First-principles data

1. NaAgSc₂Te₂Se₂ in #123: PBE cell length a 5.737 Å, lattice parameter c 5.907 Å
2. InGa₅N₆ in #156, C substituting for N (CN) (site 1 of 6), 1 in 18: PBE cell length a 3.275 Å, lattice parameter c 16.15 Å, average distance from the dopant site to its 4 nearest neighbors 1.986 Å, relative change in volume per atom 0.525 %
3. cubic BaSnO₃ in #221: PBEsol cell length a 4.123 Å, mass per unit volume 7.202 g/cm³, mean NN distance 2.232 Å, average bond length from Sn to its 6 closest atoms 2.062 Å; vs experimental value: a = 4.115 Å (cubic perovskite), density 7.24 g/cm³
4. TaAsO₅ in #62: PBE cell length a 11.80 Å, unit-cell edge length b 5.569 Å, lattice parameter c 6.952 Å, mass per unit volume 4.885 g/cm³, mean NN distance 1.760 Å, average bond length from Ta to its 6 closest atoms 1.981 Å
5. CuIn₂Te₄ in #82, Si substituting for In (SiIn) (site 1 of 2), 1 in 10: PBEsol cell length a 5.945 Å, lattice parameter c 12.07 Å, average distance from the dopant site to its 4 nearest neighbors 2.561 Å, relative change in volume per atom -0.764 %
6. C15 MgZn₂, Ti substituting for Mg (TiMg), 1 in 8: r2SCAN cell length a 7.246 Å, average distance from the dopant site to its 16 nearest neighbors 2.983 Å, relative change in volume per atom -1.129 %
7. rock-salt ThN in #225, Br substituting for N (BrN), 1 in 16: r2SCAN cell length a 5.218 Å, average distance from the dopant site to its 6 nearest neighbors 2.807 Å, relative change in volume per atom 2.853 %
8. GaAlB3N5 in R3m: PBEsol cell length a 2.800 Å, lattice parameter c 34.57 Å
9. Cd₄Hg₂STe₅ in #156: PBE cell length a 4.605 Å, lattice parameter c 22.52 Å
10. WMoS₂Te₂ in #156, P substituting for S (PS) (next to 3 W), 12.5% P: PBE+D3(BJ) cell length a 3.328 Å, lattice parameter c 12.57 Å, average distance from the dopant site to its 3 nearest neighbors 2.417 Å, relative change in volume per atom -0.647 %
11. Al₂PAs in #164, Ge substituting for Al (GeAl) (site 2 of 5), 1 in 24: PBE cell length a 3.697 Å, lattice parameter c 23.65 Å, average distance from the dopant site to its 8 nearest neighbors 2.687 Å, relative change in volume per atom 0.626 %
12. GaSb in #119: PBE cell length a 5.547 Å, lattice parameter c 3.138 Å
13. SrMg₂N₂ in #164, S substituting for N (SN), 1 in 12: PBE cell length a 3.673 Å, lattice parameter c 6.543 Å, average distance from the dopant site to its 4 nearest neighbors 2.510 Å, relative change in volume per atom 4.199 %
14. MoSeS in #164, Bi substituting for Mo (BiMo) (next to 6 Se), 25% Bi: PBE+D3(BJ) cell length a 3.218 Å, lattice parameter c 26.31 Å, average distance from the dopant site to its 6 nearest neighbors 3.056 Å, relative change in volume per atom 6.747 %
15. Ti₂N in #166: PBEsol cell length a 2.992 Å, lattice parameter c 14.16 Å, mass per unit volume 4.981 g/cm³, mean NN distance 2.057 Å, minimum distance between any two atoms 2.057 Å; vs experimental value: Ti2N (P42/mnm): density 4.91 g/cm³ (X-ray density)
16. fluorite-type CoSi₂ in #225, Zn substituting for Si (ZnSi), 1 in 16: PBEsol cell length a 5.344 Å, average distance from the dopant site to its 4 nearest neighbors 2.377 Å, relative change in volume per atom 0.976 %